Calculated properties

## CuFe2Cl6 (copper iron chloride) (Cc, #9)
r²SCAN+U+rVV10 results
largest spin moment within a sphere: 3.54 μB
mean spin splitting in the top 1 eV of filled states: 0.015 eV
mean spin splitting in the bottom 1 eV of empty states: 0.015 eV

## Cs2WBr6 (cesium hexabromotungstate(IV)) (Fm-3m, #225)
r²SCAN+U+rVV10 results
largest spin moment within a sphere: 1.41 μB

## Ba2IrO5 (Pnma)
DFT (r2SCAN) results
largest spin moment within a sphere: 1.02 μB
best other order less best altermagnet: -55 meV per magnetic atom

## GdTaO4 (gadolinium orthotantalate) (Cmc2_1, #36)
DFT (r2SCAN) results
largest spin moment within a sphere: 6.85 μB
mean spin splitting in the top 1 eV of filled states: 0.017 eV
mean spin splitting in the bottom 1 eV of empty states: 0.006 eV
best other order less best altermagnet: 0.0 meV per magnetic atom

## TaV2MoO6 (tantalum vanadium molybdenum oxide) (R3, #146)
r²SCAN+U results
largest spin moment within a sphere: 2.11 μB

## CsFe(SeO4)2 (P-3m1, #164)
r²SCAN+U results
largest spin moment within a sphere: 4.05 μB

## UPtIn intermetallic (P-62m, #189)
DFT (r2SCAN) results
largest spin moment within a sphere: 2.41 μB

## K6MnTe4 (potassium manganese telluride) (P6_3mc, #186)
r²SCAN+rVV10 results
largest spin moment within a sphere: 4.40 μB
mean spin splitting in the top 1 eV of filled states: 0.004 eV
mean spin splitting in the bottom 1 eV of empty states: 0.003 eV
best other order less best altermagnet: 0.2 meV per magnetic atom